h-BN, defect pair of Si on the B site and Mg on the B site, at the measured lattice, charge +1, spin 1/2, about C1 symmetry, nucleus: B with 3 N at 1.43 to 1.44 Å, 1.43 Å from the atom with the most spin by PBEsol on HSE06 geometries -> a_iso(¹¹B) -12.8 MHz, axial part b of the boron-11 hyperfine tensor (where A∥ = a + 2b) 3.79 MHz, ¹¹B nuclear quadrupole coupling eQV_zz/h 3.45 MHz, spin-up minus spin-down electron count in the atom's Voronoi cell 0.006 electrons